Simulation summary

Q: What does HSE give for BiB3O6 in C2 (temperature: 300)?
A: The c-axis lattice thermal conductivity at room temperature from the Boltzmann transport equation with HSE06 is 2.59 W/(m·K).